Formula & Method & Initial-state Al-H bond length for the ligand that is lost [Å] & Total Wiberg-Mayer bond order to the leaving ligand & Relaxed bond force constant k_relaxed for the bond that dissociates [N/m] & Bader fragment charge of the leaving ligand before dissociation [e] & De to unrelaxed fragments [kJ/mol] \\
\hline
the gas-phase reaction AlH3(NEtMe2) → AlH2(NEtMe2) + H & PBE0-D3(BJ) & 1.605 & 0.91 & 190 & -0.76 & 364 \\